RbCuTiTe₃ (C222₁, #20) / DFT (r2SCAN) / formation energy with respect to competing phases 31 meV/atom
K₄H₃(OH) (Cm, #8) / rev-vdW-DF2 / formation energy with respect to competing phases 10 meV/atom
Ga₂O₃ (gallia) (P2₁, #4) / DFT (r2SCAN) / formation energy with respect to competing phases 26 meV/atom
MgRuGe (P4/nmm, #129) / DFT (r2SCAN) / formation energy with respect to competing phases -87 meV/atom / density of states at the Fermi energy 0.31 per eV per atom